* KBeH3 (P21/c): r2SCAN electron m* (∥ b) 0.45 m_e, effective electron mass at 21° to the a direction 2.5 m_e, me* (14° from [101]) 3.1 m_e
* Sc2Se3 (C2/c): r2SCAN average volume per atom 24 Å³/atom
* Sc2IrPt3Si4 (P-4m2): r2SCAN DOS at the Fermi level (SOC included) 0.39 per eV per atom, cohesive energy with SOC 5.88 eV atom⁻¹
* Zr3NiPd3As4 (Pm): r2SCAN As 4s orbital occupancy per atom 1.6, occupied As 4s band center relative to the Fermi level -12.07 eV, As 4p orbital occupancy per atom 3.7, occupied As 4p band center relative to the Fermi level -4.14 eV
* CaPd6Bi6 (Immm): r2SCAN mean Bader atomic volume of calcium 14.9 Å^3, mean Bader atomic volume of palladium 19.2 Å^3, mean Bader atomic volume of bismuth 26.0 Å^3
* RbNa2Pu2O7 (Cmcm): r2SCAN shifted to the HSE06 gap refractive index in the long-wavelength limit 2.18, optical permittivity ε_opt 4.77, real refractive index (589 nm) 2.45, long-wavelength birefringence 0.218, birefringence Δn at 589 nm 0.486, energy at which direct absorption first reaches 1 per micrometre 2.38 eV
* Cs2SnBr2F4 (I4/mmm): r2SCAN+rVV10 shifted to the HSE06 gap ordinary refractive index at 589 nm 1.63, nc(589 nm) 1.75
* C4H8Cl3GaO (P21/m): HSE06 calculated Eg 6.6 eV
* CaLaTi2O6 (Pc): r2SCAN+U shifted to the HSE06 gap refractive index in the long-wavelength limit 2.66, optical permittivity ε_opt 7.09, real refractive index (589 nm) 1.16, long-wavelength birefringence 0.236, birefringence Δn at 589 nm 0.887, energy at which direct absorption first reaches 1 per micrometre 1.31 eV
* YIr3Si2 (Imma), 193Ir Mössbauer spectrum: r2SCAN mean isomer shift δ with respect to metallic iridium -0.32 mm/s
* La4Au (I4/m): r2SCAN G-modulus 14.7 GPa, modulus of elasticity in tension 37.6 GPa, Poisson ratio 0.28, theoretical density 7.35 g/cm^3, bulk modulus −V(∂P/∂V) 28.2 GPa, AU 0.97
* Th3P4-type Nd3S4: r2SCAN CIELAB lightness L* 48, a* 5, b* value -7, C*ab 8
* La2Ir4InSi3 (P-4m2): r2SCAN g(EF) 0.55 per eV per atom
* Sm2B4O9 (P-1): r2SCAN shifted to the HSE06 gap refractive index n at 47° from [010] (λ = 589 nm) 1.80, index of refraction at 589 nm along a principal axis tilted 19° from a 1.83, n(589 nm) at 26° from c 1.84
* MgVNi6 (P4/mmm): r2SCAN V 3d partial density of states at the Fermi level per eV per V atom 0.29, Ni 3d partial density of states at the Fermi level per eV per Ni atom 0.70
* Fe5B2 (Cmmm): r2SCAN Vzz(B) 0.33 ×10²¹ V/m², boron electric field gradient (EFG) asymmetry parameter 0.65, absolute value of the nuclear quadrupole coupling constant of boron 0.320 MHz, frequency of the uppermost B NQR line 0.171 MHz
* Sc12Ni6Pt (Im-3): r2SCAN formation energy per atom -0.4 eV atom⁻¹
* Cs2Pt(CN)4Br2 (C2/c): r2SCAN ΔE_hull 331 meV atom⁻¹, cohesive energy 4.86 eV atom⁻¹, theoretical density 3.80 g/cm^3, formation energy per atom including spin-orbit coupling -0.299 eV atom⁻¹
* KLa2RuO6 (P21/c): r2SCAN nearest-neighbour Ru–O distance 1.94 Å, nearest-neighbour La–O distance 2.38 Å, nearest-neighbour K–O distance 2.48 Å
* TmCuS2 (Pnma): HSE06 (remark: 4f levels left out) calculated Eg 2.7 eV
* La2Fe14B (P42/mnm): r2SCAN magnetic moment 2.0 μB/atom [measured: La2Fe14B (phase not stated): saturation moment per atom = 1.8 μB (4.2 K, at 14 T)]
* Ba4AgSe3 (Pmmm): r2SCAN+rVV10 magnetic moment 0.0 μB/atom
* CaPt2Si3 (C2/m): r2SCAN CIELAB lightness L* 78, a* 0.00, b* value 4, C*ab 4
* La12AlSi5 (Immm): r2SCAN (remark: metallic, and in good metals electrons carry most of the heat) bulk-to-shear modulus ratio 1.93, vl 3.61 km s⁻¹, vt 2.00 km s⁻¹, average speed of sound 2.22 km s⁻¹, Debye temperature θD 212 K, minimum phonon thermal conductivity 0.43 W/(m·K)